Calculated properties

formula  symmetry  system  theory  remark  result
CsF6InRbSc  F-43m  -  DFT (PBE)  -  hole effective mass (harmonic mean over directions) 1.237 m0; maximum phonon frequency at Γ (simulation cell) 480.8 cm-1
N4PbSi2  I-42d  Sb-on-Pb substitution (SbPb), 1 out of 4  mBJ  -  maximum site-projected spin moment 0.154 μ_B
ZrGeO4  I-4m2  (100) surface, 5.7 Å film  DFT (PBE)  -  E_vac − E_CBM 3.6 eV
AgHKN  R3m  -  PBE+D4  doubtful: it includes the strain energy of another functional's geometry  enthalpy of mixing ΔH_mix from the R3m end members K2HN and Ag2HN -78.08 meV atom⁻¹